Simulation summary

Compound; Space group; System; Method; Result; measured
Ag2HgSiSe3S; Cm; -; r²SCAN; "density 5.96 g/cm³; energy above competing phases 33 meV/atom; cohesive energy 3.02 eV/atom"; -
Ba5Si8O21; C2/c; -; r2SCAN+rVV10; "density 3.95 g/cm³; energy above competing phases 5 meV/atom; cohesive energy 6.45 eV/atom"; Ba5Si8O21 (C2/c): density = 3.93 g/cm³ (Eu-doped)
Pd7Ge; Fm-3m, No. 225; -; r²SCAN; "density 11.42 g/cm³; energy above competing phases 48 meV/atom; cohesive energy 4.25 eV/atom; states at Fermi level 1.24 per eV per atom"; -
Be8SnSi8Sb15; C2, No. 5; -; HSEsol; "density 4.88 g/cm³; energy above competing phases 64 meV/atom"; -
In36ReTe17Se18; P3m1, No. 156; -; r2SCAN+rVV10; "density 5.76 g/cm³; energy above competing phases 87 meV/atom; cohesive energy 3.15 eV/atom; states at Fermi level 0.00 per eV per atom"; -
kagome Fe3Sn2; R-3m; -; r²SCAN; "density 8.19 g/cm³; energy above competing phases 70 meV/atom; cohesive energy 4.03 eV/atom; states at Fermi level 0.53 per eV per atom"; -
GdCoSi; P4/nmm, No. 129; -; r²SCAN; "density 7.71 g/cm³; energy above competing phases -36 meV/atom; cohesive energy 5.14 eV/atom; states at Fermi level 0.53 per eV per atom"; -
AlSiCN; Pmn2_1, No. 31; -; r²SCAN; "density 3.24 g/cm³; energy above competing phases 53 meV/atom; cohesive energy 6.08 eV/atom"; -
KCdB3O6; C2/c; -; r²SCAN; "density 3.26 g/cm³; energy above competing phases 15 meV/atom; cohesive energy 5.76 eV/atom"; -
LaSc2Si4; Immm; -; r²SCAN; "density 4.12 g/cm³; energy above competing phases 35 meV/atom; cohesive energy 5.14 eV/atom; states at Fermi level 0.41 per eV per atom"; -
Cu3BSe4; I-42m, No. 121; -; r2SCAN+rVV10; "density 5.87 g/cm³; energy above competing phases -16 meV/atom; cohesive energy 3.91 eV/atom; states at Fermi level 0.57 per eV per atom"; -
Sr2Ag2Al; Immm, No. 71; -; r²SCAN; "density 5.10 g/cm³; energy above competing phases 5 meV/atom; cohesive energy 2.87 eV/atom; states at Fermi level 0.46 per eV per atom"; -
monoclinic Dy2O3; C2/m; -; r²SCAN; "density 9.06 g/cm³; energy above competing phases 27 meV/atom"; Dy2O3 (Ia-3): density = 8.16 g/cm³
NaTlTe; Pnma, No. 62; -; r2SCAN+rVV10; "density 6.29 g/cm³; energy above competing phases 11 meV/atom; cohesive energy 2.71 eV/atom"; -
Y3WO7; C222_1, No. 20; -; r²SCAN; "density 6.51 g/cm³; energy above competing phases 52 meV/atom; cohesive energy 7.05 eV/atom"; -
LaGa; C2/m; -; r2SCAN+rVV10; "density 6.68 g/cm³; energy above competing phases -5 meV/atom; cohesive energy 4.32 eV/atom; states at Fermi level 0.50 per eV per atom"; -
SmHf2Rh3; P4/mmm, No. 123; -; r²SCAN; "density 12.16 g/cm³; energy above competing phases 4 meV/atom; states at Fermi level 0.80 per eV per atom"; -
Gd4Mo4O11; Pbam, No. 55; -; r2SCAN+U; "density 7.65 g/cm³; energy above competing phases 112 meV/atom"; -
TiNi (titanium nickelide); P4/mmm, No. 123; ISPIN = 1; r²SCAN; "density 6.62 g/cm³; cohesive energy 5.01 eV/atom; states at Fermi level 1.064 per eV per atom"; TiNi (β, Pm-3m): density = 6.5 g/cm³
La2Pt3Si; Pmm2, No. 25; -; r²SCAN; "density 11.01 g/cm³; energy above competing phases 39 meV/atom; cohesive energy 6.14 eV/atom; states at Fermi level 0.53 per eV per atom"; -
KZnScS3; Cmcm, No. 63; -; r²SCAN; "density 3.00 g/cm³; energy above competing phases 20 meV/atom; cohesive energy 4.20 eV/atom"; -
La2PdCu3; Fmmm; -; r²SCAN; "density 7.57 g/cm³; energy above competing phases 8 meV/atom; cohesive energy 4.32 eV/atom; states at Fermi level 0.74 per eV per atom"; -
YInSe3; Cmc2_1, No. 36; -; r2SCAN+rVV10; "density 5.01 g/cm³; energy above competing phases 25 meV/atom; cohesive energy 4.43 eV/atom"; -
ZnSc3N2; P63/mmc; -; r²SCAN; "density 4.42 g/cm³; energy above competing phases 97 meV/atom; cohesive energy 5.35 eV/atom; states at Fermi level 0.50 per eV per atom"; -